Calculated properties

At the PBEsol level, wurtzite GaN with Si on 6.25% of the cation sites and compensating vacancies on 2.08% of the cation sites (stress-free, one quasi-random Ga44Si3N48 cell, single domain) (remark: the same calculation in r2SCAN+rVV10 missed its lab check) shows a piezoelectric constant d33 of 2.8 pm/V, a piezoelectric constant d31 of -1.4 pm/V, a piezoelectric constant d15 of -3.3 pm/V and a piezoelectric constant d33,f of a clamped film (along c) of 2.10 pm/V.
According to HSE06, AlN (wurtzite), Sr content 25% and Ti content 25% of cation sites (cell and ions relaxed to zero stress, one Al24Sr12Ti12N48 SQS cell, single ferroelectric domain) (remark: the same calculation in r2SCAN+rVV10 missed its lab check) has a piezoelectric constant d33 of 11.2 pm/V, a piezoelectric constant d31 of -4.0 pm/V, a piezoelectric constant d15 of -3.5 pm/V and a piezoelectric constant d33,f of a clamped film (along c) of 7.22 pm/V.
According to LDA, ZnO (wurtzite), Li content 25% and Ga content 25% of cation sites (cell and ions relaxed to zero stress, one Zn24Li12Ga12O48 SQS cell, single ferroelectric domain) (remark: the same calculation in r2SCAN+rVV10 missed its lab check) has a piezoelectric constant d33 of 12.8 pm/V, a piezoelectric constant d31 of -6.2 pm/V, a piezoelectric constant d15 of -13.8 pm/V and a piezoelectric constant d33,f of a clamped film (along c) of 7.19 pm/V.
According to LDA, polar orthorhombic (Pca21) ZrO2 with Sc on 6.25% of the cation sites and F on 3.12% of the anion sites (stress-free, one quasi-random Zr30Sc2O62F2 cell, single domain, axis 1 the long one and 3 along the polarization as counted from fluorite) (remark: not checked against measurements) has a piezoelectric constant d33 of -3.1 pm/V, a piezoelectric constant d31 of -0.8 pm/V, a piezoelectric constant d32 of -2.9 pm/V, a piezoelectric constant d15 of -2.2 pm/V, a piezoelectric constant d24 of 8.3 pm/V and a piezoelectric constant d33,f of a clamped film (along c) of -4.35 pm/V.
According to r2SCAN, polar orthorhombic Hf0.5Zr0.5O2 (space group 29) with cation-site Sc at 12.5% and compensating O vacancies on 3.12% of the O sublattice (zero stress, single Hf14Zr14Sc4O62 SQS, single domain, axis 1 ∥ long axis, axis 3 ∥ P (fluorite reference)) (remark: not checked against measurements; functionals disagree widely) has a piezoelectric constant d33 of 0.0 pm/V and a piezoelectric constant d33,f of a clamped film (along c) of -0.98 pm/V.
According to LDA, Lu- and Ta-codoped o-Hf0.5Zr0.5O2 (Pca2₁), Lu at 3.12% and Ta at 3.12% of the cation sublattice (zero stress, single Hf15Zr15LuTaO64 SQS, single domain, axis 1 ∥ long axis, axis 3 ∥ P (fluorite reference)) (remark: not checked against measurements) has a piezoelectric constant d33 of -3.0 pm/V, a piezoelectric constant d31 of -1.3 pm/V, a piezoelectric constant d32 of -2.2 pm/V, a piezoelectric constant d15 of -1.8 pm/V, a piezoelectric constant d24 of 8.2 pm/V and a piezoelectric constant d33,f of a clamped film (along c) of -4.18 pm/V.
At the LDA level, polar orthorhombic (Pca21) Hf0.75Zr0.25O2 (stress-free, one quasi-random Hf24Zr8O64 cell, single domain, axis 1 the long one and 3 along the polarization as counted from fluorite) (remark: not checked against measurements) shows a piezoelectric constant d33 of -2.7 pm/V, a piezoelectric constant d31 of -1.2 pm/V, a piezoelectric constant d32 of -2.0 pm/V, a piezoelectric constant d15 of -1.7 pm/V, a piezoelectric constant d24 of 7.7 pm/V and a piezoelectric constant d33,f of a clamped film (along c) of -3.89 pm/V.
According to LDA, Gd- and Ta-codoped o-HfO2 (Pca2₁), Gd at 12.5% and Ta at 12.5% of the cation sublattice (zero stress, single Hf24Gd4Ta4O64 SQS, single domain, axis 1 ∥ long axis, axis 3 ∥ P (fluorite reference)) (remark: not checked against measurements) has a piezoelectric constant d33 of -3.5 pm/V, a piezoelectric constant d31 of -1.8 pm/V, a piezoelectric constant d32 of -1.6 pm/V, a piezoelectric constant d15 of -1.8 pm/V, a piezoelectric constant d24 of 9.0 pm/V and a piezoelectric constant d33,f of a clamped film (along c) of -4.71 pm/V.